Simulation summary

| formula | space group | method | result |
|---|---|---|---|
| Sn2Ge5Si | P3m1 | RPBE | density of states within about 0.2 eV of the Fermi energy 0.093 states/eV per atom |
| rock salt HgS | Fm-3m | DFT-PBEsol | density of states within about 0.2 eV of the Fermi energy 0.465 states/eV per atom; average v_F 5.884 10⁵ m/s; G_Hill 20.35 GPa; Young's modulus (Voigt–Reuss–Hill average) 56.41 GPa; relative energy E_rel vs. the P63mc (form 1) polymorph 118.1 meV atom⁻¹; Poisson's ratio (Voigt–Reuss–Hill average) 0.386 |